## pristine GaAs(110), surface As atom (bonded to 3 Ga, and to Al of the adsorbate; 0.2 Å below the adsorbate-free surface's top heavy atom) beside intact adsorbed AlMe2Cl, coverage 0.74 per nm²
r2SCAN+rVV10 results
minimum As–Ga bond length: 2.43 angstrom
length of the longest arsenic–gallium bond: 2.49 angstrom
substrate–adsorbate bond distance d(As–Al): 2.55 angstrom